HISS gives a (11-20)-oriented Au1 Co1 O2 surface (R-3m) (10.0-Å-thick slab) (remark: doubtful: it includes the strain energy of another functional's geometry) a surface energy of 1.24 J/m2.
EAM (force field) predicts that the (11-20) surface of Ti2AgCu3 (P3m1) (4.0 Å film) has a surface energy of 1.56 J/m2.
MACE-MPA-0 (machine-learned potential) gives a (001)-oriented F6 Mo1 Na1 surface (Fm-3m) (4.2-Å-thick slab) a surface energy of 0.18 J/m2.
MACE-MPA-0 (machine-learned potential) predicts that the (100) surface of Ta4CoSi (I422) (6.1 Å film) has a surface energy of 2.82 J/m2.
HISS predicts that the (11-20) surface of HfZr2TiN4 (P-6m2) (4.6 Å film) (remark: doubtful: it includes the strain energy of another functional's geometry) has a surface energy of 2.61 J/m2.
PET-MAD-S 1.6 (machine-learned potential) predicts that a (101)-oriented As1 Ba1 Sc1 surface (P4/nmm) (7.9-Å-thick slab) has a surface energy of 0.85 J/m2.
GGA-PBEsol gives a (001)-oriented ordered Hf₀.₂Ti₀.₈C surface (I4/m) (8.7-Å-thick slab) a surface energy of 1.89 J/m2.
GGA-PBEsol predicts that a (110)-oriented Rh1 Ta2 Zr2 surface (I4/mmm) (7.0-Å-thick slab) has a surface energy of 2.21 J/m2.
HISS gives a (010)-oriented Au2 Pd5 Zn2 surface (C2/m) (6.0-Å-thick slab) (remark: doubtful: it includes the strain energy of another functional's geometry) a surface energy of 1.33 J/m2.
GGA-PBEsol gives a (100)-oriented Al2 Pd5 Y1 surface (I4/mmm) (8.2-Å-thick slab) a surface energy of 1.72 J/m2.
GGA-PBEsol gives a (10-11)-oriented Ni4 Zn1 surface (R-3m) (6.5-Å-thick slab) a surface energy of 2.25 J/m2.
HISS+SOC gives a (11-20)-oriented ordered MgS₀.₅Te₀.₅ surface (R3m) (12.8-Å-thick slab) (remark: doubtful: it includes the strain energy of another functional's geometry) a surface energy of 0.34 J/m2.